Computed values

| compound | symmetry | functional | electron work function [eV] |
|---|---|---|---|
| Mo5Mn(112) slab | P4/mmm | r2SCAN | 3.81 |